Pt impurity in cubic TiC (titanium carbide) (Fm-3m, No. 225) (chemical-potential range limited by precipitation of the pure elements or by vacancies forming spontaneously, without other compounds as competing phases) was studied in DFT-r2SCAN (remark: this method missed its lab check), where its equilibrium activation energy Q for diffusion via C vacancies in the Ti-rich limit, measured from its lowest-energy site equals 3.07 eV and its equilibrium activation energy for diffusion by the C vacancy mechanism, relative to its most stable site (C-rich limit) equals 5.47 eV.